HfZrTi$_2$Se$_8$ (space group P2/m); PW91 (remark: doubtful: it includes the strain energy of another functional's geometry); formation energy: -1.23 eV per atom
CsNaGeAs2 (space group Ima2); DFT (LDA); formation energy: -0.37 eV per atom
Sr$_6$SiGeO$_2$ (space group Imm2); DFT (PBE); formation energy: -1.37 eV per atom
SnCdSTe (space group Pmn2$_1$); DFT (LDA) (remark: doubtful: it includes the strain energy of another functional's geometry); formation energy: -0.26 eV per atom